rev-vdW-DF2 predicts that Ir(Me-amd)(CO)2 adsorbed on Al/Ir-terminated IrAl(110) (Me-amd: N,N'-dimethylacetamidinate) (remark: this method missed its lab check on binding energies) has a harmonic Gibbs free energy of adsorption at 10 Pa and 200 °C of -1.34 eV, a harmonic Gibbs free energy of adsorption at 10 Pa and 300 °C of -1.00 eV and a harmonic Gibbs free energy of adsorption at 10 Pa and 400 °C of -0.65 eV.
DD-r²SCAN predicts that F_O-F_i in alpha-quartz SiO2 [P3221, No. 154] (lowest-energy configuration for each charge state) (remark: the pair may not be bound; not checked against measurements) has a V_rel (q = -2, E_F = VBM) of 21.7 Å³, a relaxation volume in charge state -2 with the Fermi level at the conduction band minimum of -19.6 Å³, a rate of change of the formation energy with equibiaxial tensile strain in (001), charge -2, Fermi level at the top of the valence band of -97 meV/%, a lowest slope of formation energy vs. tensile strain among defect orientations, uniaxial stress along [100], charge -2, Fermi level at the valence band maximum of -43 meV/% and a max ∂E_form/∂ε for [100] uniaxial stress, tension positive, maximum taken over orientations, charge state q = -2, ε_F = VBM of -37 meV/%.
r²SCAN+rVV10 predicts that the clean (10-10) surface of AlN following HBr adsorption to a coverage of 2.2 molecules/nm² (0.93 nm² surface cell) (remark: from a provisional projection) has a ⟨ICOHP⟩ of H–N bonds, added H bound to 1 N of -8.50 eV and a mean H-N bond order (ICOBI) for added H bonded to 1 N of 0.82.
transition-state theory on r²SCAN+rVV10 gives (diethylamino)trimethylsilane adsorbed on amorphous Si3N4 with 4.3 NH2 and 4.3 NH per 100 Å² of surface (1.16 nm² supercell) (remark: not checked against measurements; one patch of a glass that a learned potential made; the slab has a lower form) an Arrhenius activation energy of molecular desorption at 250 °C of 0.69 eV, a log10 A (s⁻¹), molecular desorption, 250 °C of 18.1, a log10(k_des/s⁻¹) for molecular desorption at 150 °C of 9.8, a log10(k_des/s⁻¹) for molecular desorption at 250 °C of 11.4 and a log10(k_des/s⁻¹) for molecular desorption at 350 °C of 12.5.
r²SCAN + Landauer transport gives the asymmetric 8.9° tilt grain boundary about [111], (0 1 -1)/(1 5 -6) in fcc Rh (remark: this method missed its lab check; a lower structure may exist) an area-normalized resistance of 0.173 fΩ m², an average reflection probability R for electrons incident from the (0 1 -1) grain of 28.2 %, an average reflection probability R for electrons incident from the (1 5 -6) grain of 29.2 % and a Landauer–Büttiker conductance per unit area of 1.655 ×10¹⁵ S/m².
ωB97X-V predicts that a ligand-exchange intermediate for NiCl2(g) + Al(CH3)3(g) → Ni(CH3)Cl(g) + Al(CH3)2Cl(g) (triplet state, old and new bonds both present) has an Al–Cl separation for the bond created by the reaction of 2.25 Å and a Mayer bond order of the Al–Cl bond formed in the reaction of 0.71.
scalar-relativistic Hartree-Fock predicts that an isolated neutral Si–Ga atom pair (CM-frame energies, classical scattering off the repulsive wall of the lowest electronic state found) (remark: not checked against measurements) has a σ_m at 100 eV of 3.11 Å², a σ_m at 300 eV of 1.81 Å², a σ_m at 1000 eV of 0.923 Å² and a σ_m at 3000 eV of 0.427 Å².
r²SCAN+rVV10 predicts that Ta on Mo's site beside O on S's site in free-standing monolayer 2H-MoS2 (remark: such values missed their lab check) has a (0/+) level relative to the valence band maximum of -0.22 eV, a donor ionization energy (0/+) of 1.99 eV, an absolute (+1/0) transition level (vacuum level = 0) of -6.38 eV, an acceptor ionization energy (-/0) of 0.65 eV, a (-/0) level's depth below the conduction band minimum of 1.12 eV and an absolute (0/-1) transition level (vacuum level = 0) of -5.51 eV.
HSE06//r²SCAN+rVV10 gives the reaction F(g) → F(surface) on bare 2×1-reconstructed diamond(100), dimers symmetric, following fluorine adsorption to 7.9 × 10¹⁴ cm⁻² (1.01 nm² surface cell) (remark: r2SCAN+rVV10 missed its lab check on metals; r2SCAN+rVV10's magnetism here may be an artefact) a mean reaction energy between zero coverage and this coverage of -4.69 eV.
TASK gives defect complex of an oxygen vacancy and an added sulfur atom near the a-Al2O3/a-InGaZn4O7 heterointerface (a-Al2O3 side of interface 1, d = 0.2 Å) (remark: one site in one model; shallow levels aren't counted; includes a wider rearrangement of the stack) a stable charge state at the VBM of amorphous InGaZn4O7 of 4 e and a q at E_F = E_CBM of amorphous InGaZn4O7 of 0.00 e.
PBEsol (partly with r²SCAN force constants) + T-matrix and Boltzmann transport gives a H_i center in wurtzite GaN (defects of charge -1 at 1×10²⁰ cm⁻³, no scattering by free electrons or holes, mean over crystal directions) (remark: the same calculation in r2SCAN missed its lab check on dopants that give free carriers; the defect's scattering is probably a little low) a lattice thermal conductivity κ_L at 300 K with the defect modeled as a massless force-constant perturbation of 151 W/(m·K).
rev-vdW-DF2 gives the reaction Ru(C6H6)(chd)* + O* → Ru(cyclo[CCHCHCHCHCH])(chd)* + OH* on Ru(10-15) (chd: 1,3-cyclohexadiene) (remark: this method puts whole depositions too far uphill) a ΔE_rxn (species adsorbed separately) of -1.55 eV.